| crystal | theory | remark | result |
|---|---|---|---|
| amorphous Hf42Si24Zr23Al11 oxide | r²SCAN+rVV10 | a learned potential made the glass; this method failed its lab check; its conductivities tend to be low | Allen-Feldman thermal conductivity (100 K) 0.371 W/(m K); Allen-Feldman thermal conductivity (150 K) 0.517 W/(m K); Allen-Feldman thermal conductivity (200 K) 0.626 W/(m K); Allen-Feldman thermal conductivity (250 K) 0.706 W/(m K); Allen-Feldman thermal conductivity (400 K) 0.841 W/(m K); Allen-Feldman thermal conductivity (500 K) 0.886 W/(m K) |
| amorphous nickel-tantalum (51 at.% Ni and 49 at.% Ta) | r2SCAN meta-GGA | a learned potential made the glass; this method failed its lab check | total thermal conductivity (600 K) 9.97 W/(m K) |